DFT results

When K₂Pb(OH)₆ (potassium hexahydroxoplumbate(IV)) (No. 148) is calculated with HSE06, the calculated energy gap is 3.81 eV.